DFT results

Co2RuInC (space group P4/mmm) was studied in r2SCAN, where its unscreened free-electron (Drude) plasma energy equals 2.52 eV, its lowest of the three principal unscreened plasma energies equals 2.18 eV, its lowest plasmon energy equals 15.60 eV, its solar absorptivity of the opaque material equals 48 %, its fraction of daylight transmitted by a 10-nm-thick film equals 27 % and its bandwidth of hyperbolic dispersion equals 0.00 eV.
CaRh2GaGe (space group I4mm, #107) was studied in r2SCAN, where its unscreened free-electron (Drude) plasma energy equals 4.46 eV, its lowest of the three principal unscreened plasma energies equals 3.99 eV, its lowest plasmon energy equals 14.34 eV, its localized surface plasmon resonance quality factor −ε_1/ε_2 at 633 nm equals 0.04, its solar absorptivity of the opaque material equals 45 % and its fraction of daylight transmitted by a 10-nm-thick film equals 29 %.
Ta2S3 (space group P2_1/m, #11) was studied in r2SCAN, where its unscreened free-electron (Drude) plasma energy equals 2.30 eV, its lowest of the three principal unscreened plasma energies equals 1.19 eV, its solar absorptivity of the opaque material equals 58 %, its fraction of daylight transmitted by a 10-nm-thick film equals 43 % and its mean interband ε″ (800–2500 nm) equals 17.
Within r2SCAN, La2Au2Si3 (space group Cmcm, #63) is found to have an unscreened free-electron (Drude) plasma energy of 2.56 eV, a lowest of the three principal unscreened plasma energies of 1.78 eV, a lowest plasmon energy of 14.04 eV, a solar absorptivity of the opaque material of 46 %, a fraction of daylight transmitted by a 10-nm-thick film of 21 % and a bandwidth of hyperbolic dispersion of 0.00 eV.
SrPd4P2 (space group P4_2/mnm, #136) was studied in r2SCAN, where its unscreened free-electron (Drude) plasma energy equals 3.60 eV, its lowest of the three principal unscreened plasma energies equals 3.04 eV, its lowest plasmon energy equals 16.00 eV, its localized surface plasmon resonance quality factor −ε_1/ε_2 at 633 nm equals 0.45, its solar absorptivity of the opaque material equals 42 % and its fraction of daylight transmitted by a 10-nm-thick film equals 36 %.
Within r2SCAN, Zr2MoRu (space group P4/mmm) is found to have an unscreened free-electron (Drude) plasma energy of 6.51 eV, a lowest of the three principal unscreened plasma energies of 6.14 eV, a lowest plasmon energy of 11.47 eV, a localized surface plasmon resonance quality factor −ε_1/ε_2 at 633 nm of 0.12, a solar absorptivity of the opaque material of 37 % and a fraction of daylight transmitted by a 10-nm-thick film of 23 %.
Within r2SCAN, MoB-type WB is found to have an unscreened free-electron (Drude) plasma energy of 5.91 eV, a lowest of the three principal unscreened plasma energies of 4.95 eV, a localized surface plasmon resonance quality factor −ε_1/ε_2 at 633 nm of 0.03, a solar absorptivity of the opaque material of 34 %, a fraction of daylight transmitted by a 10-nm-thick film of 14 % and a bandwidth of hyperbolic dispersion of 0.00 eV.
SrCu4F12 (space group Im-3, #204) was studied in r2SCAN, where its unscreened free-electron (Drude) plasma energy equals 2.07 eV, its lowest plasmon energy equals 2.52 eV, its interband threshold energy E_ib equals 1.76 eV, its transparency window width above the plasmon energy equals 8.83 eV, its solar absorptivity of the opaque material equals 66 % and its fraction of daylight transmitted by a 10-nm-thick film equals 71 %.